At the r2SCAN+rVV10 level, a wurtzite-phase Al0.67Sc0.33N(0001) layer between two molybdenum (110) contacts held at the same potential (8 cation planes thick, ordered alloy with zigzag chains of the rarer cation, bcc Mo strained to fit the film, abrupt single-domain model, with Nb in place of the metal of the electrode's first plane at its top interface, polarized away from the top interface, at the interface that the polarization points away from) (remark: not checked against measurements) shows an areal density of contacts from the film's Sc to the electrode's Nb of 15.7 per nm², a shortest length of contacts from the film's Sc to the electrode's Nb of 2.81 Å and a mean length of contacts from the film's Sc to the electrode's Nb of 3.36 Å.